First-principles data

ordered Mg₁.₅Zn₀.₅Ni (Fd-3m, cubic) was studied in DFT-r2SCAN, where its E_f equals -0.2 eV per atom. Within DFT-r2SCAN, the lanthanum nickel rhodium phosphide LaNiRhP₂ (P4/nmm, tetragonal) is found to have an E_f of -1.2 eV per atom. Within DFT-r2SCAN, In₁₁Sb₃O₂₄ (P1, triclinic) is found to have an E_f of -1.8 eV per atom. Pd2AuBi (P4/mmm) was studied in DFT-r2SCAN, where its E_f equals -0.1 eV per atom. Within DFT-r2SCAN, the yttrium silver selenide YAgSe₂ (P-3m1, trigonal) is found to have an E_f of -1.4 eV per atom. the Mg-Zr-Rh compound MgZr₂Rh₃ (Cmmm, orthorhombic) was studied in DFT-r2SCAN, where its E_f equals -0.8 eV per atom. Within DFT-r2SCAN, SrRh2Si2 (I4/mmm) is found to have an E_f of -1.0 eV per atom. Within DFT-r2SCAN, Ag2ZnZr2F14 (C2/m) is found to have an E_f of -3.0 eV per atom. the Cu-Al compound Cu₅Al₂ (Cccm, orthorhombic) was studied in DFT-r2SCAN, where its E_f equals -0.1 eV per atom. the Ca-La-Zn compound CaLaZn₃ (Cmcm, orthorhombic) was studied in DFT-r2SCAN, where its E_f equals -0.3 eV per atom. the cerium plutonium phosphide CePuP₂ (R-3m, rhombohedral) was studied in DFT-r2SCAN, where its E_f equals -1.6 eV per atom. Within r²SCAN+rVV10, the yttrium rhodium antimonide Y₆RhSb₂ (P-62m, hexagonal) is found to have an E_f of -0.9 eV per atom. Within DFT-r2SCAN, ZrPTe (Immm, orthorhombic) is found to have an E_f of -1.1 eV per atom. Within r²SCAN+U, 2H-BaCoO₃ is found to have an E_f of -2.0 eV per atom. the lanthanum iridium gallium germanide La₂Ir₃GaGe₄ (P-4m2, tetragonal) was studied in DFT-r2SCAN, where its E_f equals -0.8 eV per atom. Within DFT-r2SCAN, the calcium ytterbium silver silicide CaYbAgSi₃ (Fmmm, orthorhombic) is found to have an E_f of -0.6 eV per atom. CsNiP₃O₉ (R3, rhombohedral) was studied in r²SCAN+U, where its E_f equals -2.3 eV per atom. IrPtGa4 (I41/amd) was studied in DFT-r2SCAN, where its E_f equals -0.5 eV per atom. the Pt-Cu-Au compound PtCu₂Au₅ (Pbam, orthorhombic) was studied in DFT-r2SCAN, where its E_f equals 0.0 eV per atom. Within DFT-r2SCAN, the magnesium manganese silicide MgMnSi (P4/nmm, tetragonal) is found to have an E_f of -0.2 eV per atom. Within r²SCAN+rVV10, C₇H₈O₂S₂ (P2₁/c, monoclinic) is found to have an E_f of -0.2 eV per atom. ZnHfCl6 (P-31c) was studied in r²SCAN+rVV10, where its E_f equals -1.9 eV per atom. Zr3Co8In (P3m1) was studied in DFT-r2SCAN, where its E_f equals -0.2 eV per atom. the Zn-Ga-Al compound ZnGa₅Al₂ (P-1, triclinic) was studied in DFT-r2SCAN, where its E_f equals 0.1 eV per atom.